Computed values

According to r2SCAN, trigonal Au₂Ti₈N₉ (P3̄m1) has a total magnetic moment per atom of 0.00 Bohr magnetons per atom.
At the r2SCAN level, monoclinic Gd₂GeO₅ (P2₁/c) (remark: the magnetic order is undecided) shows a total magnetic moment per atom of 0.00 Bohr magnetons per atom.
According to HSE06, orthorhombic Sr₂Bi₂O₇ (Imma) has a total magnetic moment per atom of 0.00 Bohr magnetons per atom.
At the r2SCAN level, Cu3PSe3S (Pmn21) shows a total magnetic moment per atom of 0.00 Bohr magnetons per atom.